HfZrO4 (Pc), Ta on Hf's site next to a vacancy of Zr, an ordered alloy
functional: HSE06 hybrid DFT
remark: some electrons of Ta_Hf–v_Zr(-7) may be the host's own; Ta_Hf–v_Zr(-7) may not be converged; Ta_Hf–v_Zr can rearrange into a lower defect
metastable (−6/−7) charge transition level above the VBM: 5.42 eV
metastable (−6/−7) charge transition level below the CBM: 0.16 eV

gallium(III) nitride, germanium-hydrogen pair (Ge_Ga–H_i)
functional: r2SCAN meta-GGA
metastable (+2/+1) charge transition level above the VBM: 2.26 eV
metastable (+1/0) charge transition level above the VBM: 1.02 eV

monoclinic HfO2 (P21/c), C on O's site next to a vacancy of O
functional: HSE06 hybrid DFT
remark: C_O–v_O(+6) may not be converged
metastable (+7/+6) charge transition level above the VBM: 0.45 eV
metastable (+7/+6) charge transition level below the CBM: 5.24 eV
metastable (+6/+5) charge transition level above the VBM: 2.50 eV
metastable (+6/+5) charge transition level below the CBM: 3.19 eV

low quartz (silicon dioxide), aluminum-copper pair (Al_Si–Cu_i)
functional: HSE06 hybrid DFT
metastable acceptor ionization energy (0/−1): 7.31 eV
metastable (0/−1) charge transition level below the CBM: 0.47 eV

monoclinic zirconium oxide (No. 14), lanthanum-yttrium pair (La_Zr–Y_Zr)
functional: HSE06 hybrid DFT
metastable acceptor ionization energy (0/−1): 1.23 eV
metastable (0/−1) charge transition level below the CBM: 3.98 eV
metastable (−1/−2) charge transition level above the VBM: 0.94 eV
metastable (−1/−2) charge transition level below the CBM: 4.27 eV

zinc-blende boron nitride, sulfur-vacancy pair (S_N–Vac_N)
functional: HSE06 hybrid DFT
remark: S_N–v_N(0) can rearrange into a lower defect; S_N–v_N can rearrange into a lower defect
metastable acceptor ionization energy (0/−1): 5.79 eV
metastable (0/−1) charge transition level below the CBM: 0.00 eV

corundum (aluminium oxide), carbon-hafnium pair (C_Al–Hf_Al)
functional: r2SCAN meta-GGA
metastable (+2/+1) charge transition level above the VBM: 3.40 eV

bixbyite indium sesquioxide (No. 206), carbon-fluorine pair (C_O–F_O)
functional: PBE0
metastable (+1/0) charge transition level above the VBM: 2.94 eV
metastable acceptor ionization energy (0/−1): 2.88 eV

rutile stannic oxide, vacancy-hydrogen pair (Vac_O–H_i)
functional: HSE06 hybrid DFT
metastable (+3/+2) charge transition level above the VBM: 2.11 eV
metastable (+3/+2) charge transition level below the CBM: 0.73 eV

C-type yttrium(III) oxide, germanium-zirconium pair (Ge_Y–Zr_Y)
functional: HSE06 hybrid DFT
metastable (+2/+1) charge transition level above the VBM: 3.78 eV
metastable (+2/+1) charge transition level below the CBM: 1.88 eV
metastable (+1/0) charge transition level above the VBM: 2.83 eV
metastable donor ionization energy (+1/0): 2.82 eV

hexagonal lanthanum(III) oxide (No. 164), germanium-vacancy pair (Ge_La–Vac_O)
functional: r2SCAN meta-GGA
metastable (+3/+2) charge transition level above the VBM: 2.95 eV
metastable (+2/+1) charge transition level above the VBM: 1.21 eV
metastable (+1/0) charge transition level above the VBM: 3.54 eV
metastable acceptor ionization energy (0/−1): 3.20 eV
metastable (−1/−2) charge transition level above the VBM: 3.69 eV
metastable (−2/−3) charge transition level above the VBM: 3.44 eV

elemental silicon, bismuth-chlorine pair (Bi_Si–Cl_i)
functional: r2SCAN meta-GGA
remark: Bi_Si–Cl_i(+2) is lower with its parts further apart
metastable (+2/+1) charge transition level above the VBM: 0.41 eV

gallium(III) arsenide, gallium-magnesium pair (Ga_As–Mg_Ga)
functional: HSE06 hybrid DFT
metastable (+3/+2) charge transition level above the VBM: 0.27 eV
metastable (+3/+2) charge transition level below the CBM: 1.08 eV

magnesia, lithium-hydrogen pair (Li_Mg–H_i)
functional: HSE06 hybrid DFT
metastable acceptor ionization energy (0/−1): 6.45 eV
metastable (0/−1) charge transition level below the CBM: 0.10 eV
metastable (−1/−2) charge transition level above the VBM: 4.78 eV
metastable (−1/−2) charge transition level below the CBM: 1.76 eV

monoclinic gallia, vacant gallium site
functional: r2SCAN meta-GGA
remark: v_Ga can rearrange into a lower defect
metastable acceptor ionization energy (0/−1): 0.44 eV

indium(III) phosphide, oxygen-vacancy pair (O_P–Vac_In)
functional: r2SCAN meta-GGA
remark: O_P–v_In(+2) can rearrange into a lower defect; O_P–v_In can rearrange into a lower defect; the host may rearrange around O_P–v_In(+2)
metastable (+2/+1) charge transition level above the VBM: -0.30 eV